Computed values

With r2SCAN, we obtain for tetragonal SmNaO$_{2}$ (I4$_{1}$/amd) (remark: 4f moments left out) a magnetic moment per atom of 0.00 μB per atom.
Calculations on monoclinic Mn$_{2}$O$_{3}$ (Cc) with r2SCAN+U yield a magnetic moment per atom of 1.60 μB per atom.
With PBE, we obtain for KNaCr2F6 (P21) a magnetic moment per atom of 0.80 μB per atom.
Calculations on C14 Laves phase Co$_{2}$Nb with r2SCAN yield a magnetic moment per atom of 1.27 μB per atom.
Calculations on Be3ZrS4 (P3m1) with r2SCAN yield a magnetic moment per atom of 0.00 μB per atom.
Calculations on Na4MoFe2As4 (I-42m) with r2SCAN+rVV10 yield a magnetic moment per atom of 0.00 μB per atom.
With r2SCAN, we obtain for tetragonal U$_{4}$K$_{3}$O$_{12}$ (P4mm) a magnetic moment per atom of 0.00 μB per atom.
With PBE, we obtain for cubic Cr$_{2}$CsF$_{6}$ (Fd$\bar{3}$m) a magnetic moment per atom of 0.78 μB per atom.
Calculations on monoclinic Li$_{2}$(HF)$_{2}$(HF$_{2}$)$_{2}$·H$_{2}$O (C2) with r2SCAN+rVV10 yield a magnetic moment per atom of 0.00 μB per atom.
Calculations on monoclinic LaTlF$_{6}$ (C2) with PBEsol yield a magnetic moment per atom of 0.00 μB per atom.
Calculations on tetragonal Ir$_{2}$VTi$_{5}$ (P$\bar{4}$m2) with r2SCAN yield a magnetic moment per atom of 0.00 μB per atom.
Calculations on Mg2SnS4 (I-4) with r2SCAN+rVV10 yield a magnetic moment per atom of 0.00 μB per atom.
Calculations on cubic IrCr$_{3}$N (Pm$\bar{3}$m) with r2SCAN yield a magnetic moment per atom of 0.34 μB per atom.
Calculations on hexagonal AuK (P6$_{3}$/mmc) with r2SCAN+rVV10 yield a magnetic moment per atom of 0.00 μB per atom.
Calculations on monoclinic H$_{3}$OLuF$_{4}$ (Cc) with PBE yield a magnetic moment per atom of 0.00 μB per atom.
With r2SCAN, we obtain for rhombohedral PdRe$_{3}$Si$_{4}$ (R3) a magnetic moment per atom of 0.00 μB per atom.
Calculations on trigonal Pb$_{2}$Sb$_{2}$Te$_{5}$ (P$\bar{3}$m1) with r2SCAN+rVV10 yield a magnetic moment per atom of 0.00 μB per atom.
With r2SCAN, we obtain for orthorhombic NiGd$_{2}$Si$_{2}$ (Cmcm) a magnetic moment per atom of 2.97 μB per atom.
Calculations on tetragonal Ga$_{4}$MnZnSe$_{8}$ (P$\bar{4}$) with r2SCAN+rVV10 yield a magnetic moment per atom of 0.00 μB per atom.
With r2SCAN, we obtain for tetragonal AuTlCl$_{2}$ (I4/mcm) a magnetic moment per atom of 0.00 μB per atom.
Calculations on tetragonal Ni$_{2}$SrSi$_{2}$ (I4/mmm) with r2SCAN yield a magnetic moment per atom of 0.00 μB per atom.
With r2SCAN+rVV10, we obtain for HfOCl (Pmmn) a magnetic moment per atom of 0.00 μB per atom.
With r2SCANh, we obtain for monoclinic BeLiN (P2$_{1}$/c) a magnetic moment per atom of 0.00 μB per atom.
With r2SCAN, we obtain for tetragonal Na$_{3}$PO$_{4}$ (I$\bar{4}$2d) a magnetic moment per atom of 0.00 μB per atom.